DFT results

When C6H6S4 [P21, #4] is calculated with EV93, the electron effective mass is 2.14 mₑ. When Sc2Zr6AsP3 [Amm2, #38] is calculated with PBEsol, the formation enthalpy is -1.09 eV atom⁻¹. When MnCoB2 [Pmc21, #26] (under 8 GPa pressure) is calculated with PBEsol, the average DOS within approximately ±0.2 eV of the Fermi level is 0.671 states/eV per atom, the spin polarization near the Fermi level is -31.12 %, the maximum atom-resolved spin moment is 1.548 Bohr magnetons, the magnetocrystalline anisotropy energy (positive for an easy axis) is 0.001 meV per atom, the Ku is 0.022 MJ/m³ and the atomic orbital magnetic moment (most magnetic element) is 0.009 Bohr magnetons. When aluminium telluride [Imm2, #44] is calculated with MACE-MPA-0 (machine-learned potential), the V/N is 33.3 Å³/atom.